DFT results

[HSE06 on r2SCAN geometries] InGaZnO4 in a low-density amorphous state at 4.75 g/cm³, O atom (bonded to 3 In; 3.12 Å from the defect) at an O vacancy holding one H (charge +1; as H on metal; the missing O was bonded to 2 In, 1 Ga and 1 Zn; nearest metals Zn at 2.1 Å, Ga at 2.2 Å, In at 2.6 Å, In at 2.7 Å and Ga at 3.3 Å) (remark: such values missed their lab check; a learned potential made the glass): ¹⁷O C_Q = 5.51 MHz